DFT-LDA run on RbKC2 (Pnma), (010) surface, 5.7 Å film finished: IP = 3.61 eV
hybrid DFT (HSE06) run on MgVO2 (C2/m), neutral interstitial Li atom, 32-atom cell, from the pure elements (remark: doubtful: it includes the strain energy of another functional's geometry) finished: formation energy = 5.64 eV
DFT (PBEsol) run on ScHfAg (010) surface (Pnma), 9.5 Å film finished: density of states within about 0.2 eV of the Fermi energy = 1.104 states/eV per atom
DFT (r2SCAN) run on Na4TcO5 (I4), Mn substituting for Na, 1 in 12 finished: unit-cell parameter a = 6.970 angstrom, cell parameter along the c axis = 5.120 angstrom, average distance from the impurity site to the 6 nearest atoms = 2.091 angstrom, volume change per atom = -0.250 %
sX-LDA run on SrCa2O3 (P-3m1), (10-10) surface, 9.0 Å film finished: IP = 3.62 eV
DFT (r2SCAN) run on CuAgP2Se2 (Pmc21) finished: V/N = 21.0 Å^3/atom
hybrid DFT (HSE06) run on LaBi3, (100) surface slab, about 9 Å thick ({110} on the underlying tetragonal axes), with Sb for the outermost Bi finished: calculated band-gap energy = 0.00 eV
SG4 run on Au2Cu3 (Immm) finished: density of states within about 0.2 eV of the Fermi energy = 0.282 states/eV per atom
HSE03 run on Sc4Au3In (R-3m) finished: density of states within about 0.4 eV of the Fermi energy = 0.564 states/eV per atom
DFT (PBEsol) run on Sr2ZrAlO6 (Fm-3m) finished: density of states within about 0.4 eV of the Fermi energy = 0.483 states/eV per atom
r²SCAN+rVV10+SOC run on Zr3Ni4Si4 (Immm), neutral Si interstitial, 33-atom cell, from the pure elements (remark: doubtful: it includes the strain energy of another functional's geometry) finished: formation energy = 2.30 eV
PET-MAD-S 1.6+D3(BJ) (machine-learned potential) run on LaGaTeSe (Pm) finished: formation energy from the elements = -1.41 eV atom⁻¹
DFT-LDA run on Ga2Al2BAs5 (R3m), Si substituting for Al (site 2 of 2), 1 in 8 (remark: doubtful: it includes the strain energy of another functional's geometry) finished: substitutional energy = 1.58 eV
hybrid DFT (HSE06) run on CaC6 (R-3m), Zr substitutional on Ca, 1 in 8 finished: density of states within about 0.4 eV of the Fermi energy = 0.151 states/eV per atom
SCAN run on NaLi3Mn2Br4Cl4 (Pm) (remark: doubtful: it includes the strain energy of another functional's geometry) finished: mixing energy relative to Li2MnBr2Cl2 and Na2MnBr2Cl2 in the Pmm2 structure = -1.067 meV/atom
DFT-LDA run on Ge2MnSe4 (R-3m) finished: density of states within about 0.4 eV of the Fermi energy = 0.407 states/eV per atom, degree of spin polarisation around E_F = 25.42 %, largest local spin magnetic moment μ_spin = 3.595 μB
hybrid DFT (HSE06) run on Hf2Mo2C3 (001) surface (C2/m), 10.4 Å film (remark: doubtful: it includes the strain energy of another functional's geometry) finished: surface energy σ = 2.46 J/m²
r²SCAN+SOC run on MgAuIn (110) surface (F-43m), 9.1 Å film finished: surface energy σ = 0.87 J/m²
r²SCAN+D3(BJ)-ATM run on Cd4Zn4Se7Te (Pm), neutral vacancy on the Se sublattice (site 5 of 7), 32-atom cell, from the pure elements finished: formation energy = 2.96 eV
DFT (r2SCAN) run on GaB2P3 (100) surface (Imm2), 5.1 Å film finished: EA = 5.67 eV
DFT (PBEsol) run on In2Ga2STe3 (R3m), (11-20) surface, 4.1 Å film finished: EA = 4.58 eV
SevenNet-0 (machine-learned potential) run on RuNiCu2 (R3m) finished: formation energy from the elements = 0.14 eV atom⁻¹
DFT (r2SCAN) run on LaYGaAl (F-43m), Ge substituting for Al, 1 in 16 finished: density of states within about 0.4 eV of the Fermi energy = 0.430 states/eV per atom
rev-vdW-DF2 run on CsRb2Au3SbAs (R3m) (remark: doubtful: it includes the strain energy of another functional's geometry) finished: mixing energy relative to CsRb2Au3As2 and CsRb2Au3Sb2 in the R-3m structure = 2.910 meV/atom
DFT-LDA run on CaAg6Al6 (C2/m), In substituting for Ag (site 3 of 3), 1 in 12 finished: density of states within about 0.4 eV of the Fermi energy = 0.305 states/eV per atom
vdW-DF3-opt1 run on Zr2TiZn3 (P4/mmm) (remark: doubtful: it includes the strain energy of another functional's geometry) finished: formation energy from the elements = -0.28 eV atom⁻¹
DFT (PBEsol) run on RhCu3Pd2 (P4/mmm) (remark: doubtful) finished: net magnetization = 0.09 μ_B/atom
DFT (r2SCAN) run on Nb4AlB (P4/mcc), neutral vacancy on the Nb sublattice, 24-atom cell finished: max. displacement of host atoms = 0.273 angstrom
PET-OMat-S (machine-learned potential) run on Mg2Pd (I4/mcm) finished: elastic stiffness coefficient c44 = 25.17 GPa, Poisson's ratio ν_H in the Hill approximation = 0.310, polycrystalline longitudinal sound velocity = 4.539 km s⁻¹, transverse wave speed c_T in a polycrystalline solid = 2.381 km s⁻¹, Debye temperature derived from elastic moduli = 295.8 K
DFT (r2SCAN) run on In3Ga5As8 (Fmm2), neutral Ga-on-In antisite defect (site 2 of 2), 32-atom cell finished: average outward relaxation of the first-neighbor shell around the defect = -0.127 angstrom, max. displacement of host atoms = 0.137 angstrom
DD-r²SCANH run on LuBiO4 (I41/a) finished: calculated band-gap energy = 2.90 eV
hybrid DFT (HSE06) run on tetragonal hafnium oxide, Cr substitutional on Hf, 1 in 8 finished: unit-cell parameter a = 3.579 angstrom, cell parameter along the c axis = 5.061 angstrom, average distance from the impurity site to the 4 nearest atoms = 1.825 angstrom, volume change per atom = -2.258 %